DFT results

rVV10 gives a neutral Te vacancy (site 4 of 9) in InSb5Te9 (P3m1) (45-atom cell, from the pure elements) an energy of formation of 1.48 eV.